| formula | space group | theory | mean atomic volume [Å^3/atom] |
|---|---|---|---|
| Hf3 Mn1 Pd2 | P4mm | PBEsol | 17.4 |